Simulation summary

Task: estimate the revPBE0 result for C$_3$H$_5$AuClN (P2$_1$/m, No. 11) (at 4 GPa).
Answer: calculated energy band gap 4.78 eV

Task: estimate the PBEsol result for Hg$_2$Ge$_2$PAs$_3$ (C2, No. 5) (C2 order with 42% unlike pairs).
Answer: ΔE relative to the C2 ordered structure (50% unlike pairs) 3.775 meV/atom

Task: estimate the LDA result for TiSTe (P3m1, No. 156) (+2.4% biaxial strain in the (0001) plane).
Answer: average DOS within approximately ±0.2 eV of the Fermi level 0.478 states/eV per atom

Task: estimate the rev-vdW-DF2 result for VSn3S3Se5 (Pm).
Answer: spin polarization around the Fermi energy 34.31 % and largest on-site spin moment 0.726 Bohr magnetons